First-principles data

| crystal | symmetry | theory | remark | formation energy from the elements [eV/atom] |
|---|---|---|---|---|
| Mn₂YP₂ | I4/mmm, #139 | GGA-PBEsol | - | -1.0 |
| CuLiMgGeSTe₃ | P1, #1 | rSCAN | doubtful: it includes the strain energy of another functional's geometry | -0.6 |